Computed values

r2SCAN meta-GGA run on hexagonal ZrTiCSe (space group P6₃mc, #186) finished: V/N = 15.0 Å^3/atom